Computed values

With DFT-HSE06, we obtain for near-interfacial V_O defect with one F atom added, a-HfO2 on a-InGaZn4O7 (z = 1.0 Å into amorphous HfO2, with z = 0 at interface 1) (remark: one site in one model; the defect moves or rebonds away from this site; a lower structure may be missing; not checked against measurements) an E_b (positive if bound) vs. interstitial F 4.1 Å into amorphous HfO2, E_F at the valence band maximum of amorphous InGaZn4O7 of -2.72 eV, an E_b (positive if bound) vs. interstitial F 4.1 Å into amorphous HfO2, E_F at mid-gap of amorphous InGaZn4O7 of -0.25 eV and an energy to release F to an interstitial site 4.1 Å into amorphous HfO2, Fermi level at the CBM of amorphous InGaZn4O7 of 0.27 eV.